Within r²SCAN+rVV10, Ga₂Te₂S (space group Cc) (temp. 600 K) is found to have a wavenumber below which vibrational modes carry 50% of the heat current of 25 cm^-1 and a wavenumber below which vibrational modes carry 90% of the heat current of 78 cm^-1.